compound & symmetry & functional & remark & result \\
\hline
gamma′-TaCo$_3$ & - & hybrid DFT (HSE06) & - & calculated band-gap energy 0.0 eV \\
In$_2$Ga$_2$TeSe$_2$S & Cm & DFT (LDA) & doubtful: it includes the strain energy of another functional's geometry & mixing energy relative to In$_4$TeSe$_2$S and Ga$_4$TeSe$_2$S in the Cm structure 7.649 meV per atom \\
SnBiF$_5$ & C2/c & DFT (r2SCAN) & doubtful & directionally averaged hole effective mass (harmonic mean) 1.247 m_0 \\
HgMn3STe3 & C2 & hybrid DFT (HSE06) & - & maximum site-projected spin moment 4.384 μB \\